DFT results

| Compound | Symmetry | Theory | Result |
|---|---|---|---|
| intermetallic MnFe2Pd4Pt5 | Pmm2, #25 | SevenNet-l3i5 (machine-learned potential) | volume 15 Å³ per atom |
| PbSnCTe | R3m | DFT-PBE | density of states within about 0.2 eV of the Fermi level 0.321 states/eV per atom |